DFT results

amorphous Ga-Zn oxide (Ga:Zn = 1:2), O atom (neighbours Ga at 1.86 Å (which has 4 O), Zn at 1.99 Å (4 O), Zn at 2.08 Å (4 O), Zn at 2.15 Å (3 O); 3.47 Å from the defect) at an O vacancy (charge +1; the missing O was bonded to 4 Zn; nearest metals Zn at 1.8 Å, Zn at 2.4 Å, Zn at 2.5 Å, Zn at 2.5 Å and Ga at 3.2 Å) / r²SCAN (remark: a learned potential made the glass; this form is never the stable one in HSE06) / net s spin on the atom (in its PAW sphere) 0.007 electrons / net p spin on the atom (in its PAW sphere) 0.029 electrons
amorphous SiO2, one triplet O2 molecule, at one cell's lowest site, centred 3.25 Å from the nearest atom of the undisturbed glass, closest contact O to O 3.23 Å / r²SCAN+rVV10 (remark: not checked against measurements; a learned potential made the glass; the search can miss sites where the gas takes an electron or reacts) / solution energy (from the free gas, negative if bound) -0.30 eV / zero-point correction to the solution energy 0.01 eV
Si-doped InAs (F-43m, 2.8×10²⁰ cm⁻³, 1.56% of In sites substituted), ordered doping with neutral centers, lattice parameters constrained to undoped r2SCAN+rVV10 values, excluding spin-orbit coupling / r²SCAN (remark: not checked against measurements) / band velocity relative to the undoped band's (corrected for the array's band folding, at the Fermi surface) 0.98 / spectral weight kept by the unfolded band (at the Fermi surface) 90 % / share of the band on Si (at the Fermi surface) 3.7 % / share of the band on the replaced atom before doping (at the Fermi surface) 1.0 %
AlH3(N(CH3)3) adsorbed on Ru(0001) / detailed balance with unit sticking on rev-vdW-DF2 (remark: this method missed its lab check on binding energies) / log10 of the desorption rate constant in s⁻¹ (200 °C) -26.0 / log10 of the desorption rate constant in s⁻¹ (300 °C) -18.5 / log10 of the desorption rate constant in s⁻¹ (400 °C) -13.2